r2SCAN predicts that Al₅Cu (P4/mmm) has a V/N of 15.0 Å^3/atom.
r2SCAN predicts that CTaV₂ (P4/nmm) has a V/N of 12.6 Å^3/atom.